DFT results

MgCd2ZnTe4 (Cm), -1% uniaxial strain along [001] / HSE06@PBE / calculated band gap 1.70 eV
BaTiTe3 (Pm) / PBE / volume 33.3 Å^3/atom
CsCl-type ScCd / LDA / B_0 86 GPa
Ge2SSe, freestanding sheet / AM05 / electron affinity χ 3.36 eV
Sr2HfRuO6 (C2/m), -1% (001) biaxial strain / MACE-MPA-0 (machine-learned potential) / E_strain 1.859 meV/atom / average in-plane stress (σ_xx + σ_yy)/2 (tensile > 0) -2.247 GPa
SnGeSi4N8 (Pm), +1.6% (001) biaxial strain / PBE / lattice constant a 8.012 angstrom / cell parameter along the b axis 3.085 angstrom / cell length c 7.924 angstrom / crystallographic density D_x 4.068 g/cm³ / nearest-neighbor distance averaged over all atoms 1.777 angstrom / smallest first-neighbour distance of tin 1.959 angstrom
Nb2CAs MAX phase, +1.2% (0001) biaxial strain / r2SCAN / volume 14.6 Å^3/atom
BaSrZr2O6 (Fm-3m) / PBE / formation energy per atom -3.40 eV atom⁻¹
SnGe2Si7 (R3m) / PET-MAD-S 1.6 (machine-learned potential) / elastic constant C44 39.93 GPa
W4Ta (R-3m) / PET-OMat-S (machine-learned potential) / formation energy per atom -0.08 eV atom⁻¹
La3Ru4Fe4B6 (Fmm2), +4.5% shear strain between [010] and [100] / PBEsol / magnetization M 0.15 μB per atom
IrNiGe2 (Pmn21), +0.5% biaxial strain in the (001) plane / PBE / distance from Ir to its farthest first-shell neighbor 3.039 angstrom / perpendicular strain ε_⊥ along the (001) normal -0.568 %
In2AlP2Sb (P3m1) / PET-MAD-S 1.6 (machine-learned potential) / volume 26.6 Å^3/atom
SmPd2Ga2 (I4/mmm), -2% biaxial strain in the (110) plane / LDA / density of states within about 0.2 eV of the Fermi energy 2.374 states/eV per atom / degree of spin polarisation around E_F 77.56 % / largest local spin magnetic moment μ_spin 5.450 μ_B / E_strain 5.655 meV/atom / average in-plane stress (σ_xx + σ_yy)/2 (tensile > 0) -2.372 GPa
InGaTe3 (R32) / r2SCAN / elastic constant C33 78.49 GPa / elastic constant C44 4.08 GPa / Hill-averaged Poisson ratio 0.420 / polycrystalline longitudinal sound velocity 3.143 km s⁻¹ / polycrystalline shear wave velocity 1.170 km s⁻¹ / Debye temperature from elastic constants 126.8 K
GaAlN2 (P3m1) / MACE-MPA-0 (machine-learned potential) / volume 11.2 Å^3/atom